compound & space group & system & method & remark & result \\
\hline
CsCl-type MnRh & - & - & MS2 & - & net magnetic moment μ 2.0 μB per atom \\
monoclinic magnesium iron oxide MgFe$_{2}$O$_{3}$ & C2/m, No. 12 & at 1.5 gigapascals & optB88-vdW & not the ground state & average DOS within approximately ±0.4 eV of the Fermi level 0.665 states/eV per atom; max. atomic spin moment m$_{s}$ 3.396 Bohr magnetons \\
tetragonal MgTaCo$_{2}$ intermetallic & P4/mmm, No. 123 & -0.8% equibiaxial strain in (001) & PET-OMat-S (machine-learned potential) & - & average volume per atom 14 Å³/atom \\
cubic BaF$_{6}$Te & Fm$\bar{3}$m, No. 225 & - & WC & - & theoretical direct band gap 4.433 eV \\
tetragonal AsBrO & P4/nmm, No. 129 & fixed SbOBr cell & HSE06+D3(BJ) & - & theoretical bandgap 1.7 eV \\
K2CdPbO4 & P2/m & - & DFT-LDA & doubtful: it includes the strain energy of another functional's geometry & formation energy from the elements -1.5 eV atom⁻¹ \\
cubic strontium palladium fluoride SrPdF$_{6}$ & Fm$\bar{3}$m, No. 225 & - & HSE & - & theoretical direct band gap 4.550 eV \\
rhombohedral As$_{2}$Ba$_{3}$H$_{3}$Mg$_{3}$Sb & R3, No. 146 & - & N12 & doubtful & electron effective mass m* 0.27 m0 \\
CuHf2Bi3 & P-4m2 & - & PET-OMat-S (machine-learned potential) & - & compression modulus 80 GPa \\
trigonal cesium lithium palladium fluoride CsLiPdF$_{6}$ & P312, No. 149 & - & GGA-PBEsol & - & G$_{VRH}$ 10.74 GPa; Hill Young's modulus E$_{H}$ 28.18 GPa; c$_{11}$ 37.68 GPa; c$_{12}$ 16.50 GPa; c$_{13}$ 17.54 GPa \\
tetragonal Hf$_{4}$Cr intermetallic & I4/m, No. 87 & - & HSEsol & - & theoretical bandgap 0.0 eV \\
hexagonal hafnium copper zinc nitride Hf$_{4}$CuZnN$_{2}$ & P$\bar{6}$m2, No. 187 & - & MS-PBEl & - & formation energy from the elements -0.9 eV atom⁻¹ \\
tetragonal manganese cadmium silicide Mn$_{2}$CdSi & P4/mmm, No. 123 & - & RPA@PBEsol & doubtful: it includes the strain energy of another functional's geometry & formation energy from the elements 0.0 eV atom⁻¹ \\
VCo3Al2 & P4/mmm & - & GGA-PBEsol & - & average DOS within approximately ±0.4 eV of the Fermi level 0.786 states/eV per atom; spin polarisation near the Fermi level 38.34 %; maximum zone-centre vibrational frequency of the computational cell 380.4 cm^-1; max. atomic spin moment m$_{s}$ 0.698 Bohr magnetons \\
monoclinic zinc gold fluoride ZnAu$_{2}$F$_{8}$ & C2/m, No. 12 & - & HSE & - & theoretical bandgap 3.5 eV \\
cubic CHf$_{3}$N$_{3}$Zr & Pm$\bar{3}$m, No. 221 & +1.6% biaxial (110) strain at constant perpendicular cell length & GGA-PBEsol & without LO-TO splitting & highest Γ-point phonon frequency 557 cm^-1 \\